Simulation summary

RPBE//rev-vdW-DF2 run on monoclinic Al4W in No. 8 (remark: not checked against measurements) finished: temperature-dependent free energy of formation evaluated at 200 °C in the harmonic approximation = -0.122 eV per atom, temperature-dependent free energy of formation evaluated at 300 °C in the harmonic approximation = -0.119 eV per atom, temperature-dependent free energy of formation evaluated at 400 °C in the harmonic approximation = -0.115 eV per atom